Simulation summary

| formula | symmetry | case | method | remark | result |
|---|---|---|---|---|---|
| AlN | - | Y–Y complex (YAl–YAl), q = -1, S = 1/2, approximate Cs symmetry | DD-PBE0 on HSE06 geometries | - | total spin-up minus spin-down population of the Al atoms 0.24 electrons; total spin-up minus spin-down population of the N atoms 0.28 electrons; total spin-up minus spin-down population of the Y atoms 0.47 electrons |
| bare Rh(111) | - | band of the rock of CH2 bonded to C and Rh (one mode per cell) at the reacting site after the step ZnEt2 → ZnEt* + Et*, 1.0 nm² cell | rev-vdW-DF2 | such values missed their lab check in r2SCAN+rVV10; the product may have lower forms | ω_harm 591 cm-1 |
| glassy InGaZnO4 | - | reaction Ga-O + CH3OH → Ga-OCH3 + H-O of one molecule with one Ga-O bond, at one 1.91 Å bond picked for a low transition state, with the attacked Ga bonded to 5 O, and the leaving O to 2 Ga and 1 In at angles of 104° and 105° to the bond, at the transition state | r2SCAN+rVV10 | a learned potential made the glass; other bonds change too | distance between the attacked Ga and the leaving O 2.15 angstrom; d(Ga–O) between the attacked atom and the O from the molecule 2.50 angstrom; distance between the attacking molecule's oxygen and the transferring hydrogen 1.29 angstrom; distance between the leaving O and the transferred H 1.11 angstrom |
| Si0.5Ge0.5(100) with all dimers as OH–Si–Ge–H, alternating in orientation along the row | - | C atom (in C3H9Si; bonded to 3 H and Si; one of 3 alike) of reacted SiHMe3 (split into C3H10OSi (with OH from the slab, with no bond to the surface) and H (on Si)), surface coverage 0.82 nm⁻² | r2SCAN ΔSCF on r2SCAN+rVV10 geometries | its lab check passed, but had no case like this; one random arrangement of the alloy; other products may be lower | C 1s binding energy (referenced to the vacuum level of the adsorbate-free surface, calibrated to one measured line) 288.69 eV |
| adsorbate-free Pt(111) | - | surface Pt atom (bonded to 9 Pt, and to C of the adsorbate; 0.2 Å above the adsorbate-free surface's top heavy atom) beside the adsorbed product of the step InMe3 → InMe2* + Me*, surface coverage 0.94 nm⁻² | r2SCAN on r2SCAN+rVV10 geometries | the program warned about the relaxation's electronic state; the product may have lower forms | ground-state partial charge on Pt from Bader analysis 0.07 e; Pt Bader charge (core-hole state, incl. hole charge) 0.09 e |
| indium zinc oxide (amorphous, 2 In per 1 Zn) | - | O atom (bonded to 4 In; 2.96 Å from the defect) at an O vacancy with one H 3.1 Å away (charge -1; as H on metal; the missing O was bonded to 3 In; the metals nearest to the vacant site are In at 1.5 Å, In at 2.1 Å, In at 2.4 Å, Zn at 2.4 Å and In at 3.6 Å) | r2SCAN | not checked against measurements; a learned potential made the glass; it may ionize in a larger cell; metals trap two of the electrons, and in HSE06 such forms are almost never as stable as charge +1; includes a lasting rearrangement of the glass; without the cell's charged background, about 0.2 eV higher per unit of positive charge; with the core hole its sign may differ | O 1s binding energy shift without final-state effects, relative to the O average in the defect-free film 0.77 eV; defect-induced initial-state shift in the O 1s binding energy of the same atom 0.08 eV |
| cubic SiC | F-43m, #216 | interstitial Li at the Si core of the 90° Shockley partial, Burgers vector 1/6⟨112⟩, line along ⟨110⟩, glide plane (111), core structure: glide set, with the double-period reconstruction, one defect per 12.3 Å of line | dielectric-dependent r2SCAN hybrid on r2SCAN geometries | the same calculation in r2SCAN missed its lab check in Si | dislocation binding energy of the defect with charge +1, positive if attractive 0.49 eV |
| zincblende AlP | - | interstitial Mg (Mg_{i}), N_defect = 1e20 cm^-3, charge state +2, free-carrier scattering omitted | PBEsol (partly with r2SCAN force constants) + T-matrix and Boltzmann transport | the same calculation in r2SCAN missed its lab check on dopants that give free carriers; the defect's scattering is probably a little low | lattice thermal conductivity suppression (1 − κ_L/κ_L,0) at 300 K 35 %; thermal resistivity increment ΔW (300 K) 6.4 m K/kW |
| Ge(100)-(2×1):H with H–Ge–Ge–H dimers | - | surface Ge atom (bonded to 3 Ge, and to Ti of the adsorbate; 0.2 Å above the adsorbate-free surface's top heavy atom) beside the adsorbed product of the step Ge-H* + Ti(NMe2)4 → Ge-Ti(NMe2)3* + HNMe2, surface coverage 0.78 nm⁻² | r2SCAN on r2SCAN+rVV10 geometries | the product may have lower forms | ground-state partial charge on Ge from Bader analysis -0.28 e; Ge Bader charge (core-hole state, incl. hole charge) -0.54 e |
| rock-salt ZnO doped with 16.7 at.% Co (cation basis) | - | σ = 0, single SQS configuration, Zn40Co8O48 | HSE06 on r2SCAN+rVV10 geometries | not checked against measurements | VBM relative to wurtzite, aligned at the anions -0.04 eV; shift of the conduction band minimum from its wurtzite-phase value, referenced to the anions 0.35 eV |
| amorphous Si2N2O with 1.7 NH2, 3.4 OH and 3.4 NH per nm² | - | etch step (*N)(*O)2SiF + HF(g) + H2O(g) → (*N)(*O)SiF2 + *OH + H2O(g) (HF breaking the Si-O back bond, with H2O as the proton's relay), at the Si that starts bonded to F at 1.59, O at 1.62, O at 1.62 and N at 1.70 Å, whose 1.62 Å bond breaks, 1.18 nm² cell | r2SCAN+rVV10 | its edge-sharing tetrahedra may be unusually reactive; one patch of a glass that a learned potential made; one site of one small amorphous model; the surface is metastable, as it has a lower form | highest occupied eigenvalue of the reacted slab, referenced to the vacuum level, with no gas-phase products present -5.76 eV; lowest unoccupied energy level of the slab relative to vacuum after the reaction step and removal of any gaseous product -1.33 eV; change in supercell dipole along the outward surface normal, from the pre-reaction surface to the post-reaction surface free of gaseous products 0.14 e Å |
| CdTe (F-43m) with Cl on 1.56% of the Te sites (2.3×10²⁰ cm⁻³) | - | periodic array of neutral dopants, at the undoped r2SCAN+rVV10 lattice, no spin-orbit coupling | r2SCAN | not checked against measurements | relative band velocity at E_F (doped/undoped, with the dopant-array band-folding correction) 0.94; spectral weight of the unfolded band at the Fermi surface 78 %; projection of the band onto Cl atoms at the Fermi surface 2.1 %; Fermi-surface band character from the original atom on the dopant site, before substitution 0.9 % |
| reaction SiH3N(CH3)2* → SiH2N(CH3)2* + H* on Si-terminated IrSi(011) (axes b < a < c) precovered with 3.8 PF3 per nm² | - | lateral cell area: 1.57 nm² | RPBE//rev-vdW-DF2 | the layer rearranges into a higher form than its reference, and a lower one may exist; the reactant is unbound in this method, so this means little | intrinsic activation energy of the surface step, from the adsorbed reactant 0.47 eV |
| gallium zinc oxide (amorphous, 2 Ga per 1 Zn) | - | Ga atom (bonded to 5 O; to 4 O without the defect; 2.53 Å from the defect) at an O vacancy with one H 4.1 Å away (charge -1; as H on metal; the missing O was bonded to 2 Ga and 1 Zn; the metals nearest to the vacant site are Zn at 1.3 Å, Ga at 1.4 Å, Ga at 2.5 Å, Ga at 3.3 Å and Ga at 3.7 Å) | LAK on r2SCAN geometries | such values missed their lab check; a learned potential made the glass; metals trap two of the electrons; includes a lasting rearrangement of the glass | ⁷¹Ga quadrupole coupling constant (C_Q) 7.0 MHz |
| polar orthorhombic HfO2 | Pca21, #29 | N–F complex (NO–FO), charge -1, spin 1/2, on the O site with 3 Hf at a mean 2.10 Å and the O site with 4 Hf at a mean 2.18 Å, about C1 symmetry, nucleus: O with 3 Hf at 2.03 to 2.15 Å, 2.15 Å from the atom with the most spin | HSE06 | this charge is never the stable one; the electron may be partly the host's own | Fermi contact hyperfine coupling a_iso of ¹⁷O -15.2 MHz; ¹⁷O dipolar hyperfine coupling T (A∥ = a_iso + 2T) -5.39 MHz; nuclear quadrupole coupling constant of ¹⁷O 2.16 MHz; quadrupole asymmetry parameter 0.35; spin density integrated over the atom's Voronoi cell 0.072 electrons; s-orbital spin population in the atom's PAW sphere 0.002 electrons |
| ordered Hf0.5Zr0.5O2 | Pc, #7 | Ti–Al complex (TiHf–AlZr), defect with net charge -1 in the polar orthorhombic polymorph, (001) planes occupied alternately by hafnium and zirconium | r2SCAN | such values missed their lab check | defect-induced change in the 1s binding energy of one oxygen atom 4.0 Å from the center of the defect (initial-state model, relative to the perfect crystal) -0.09 eV |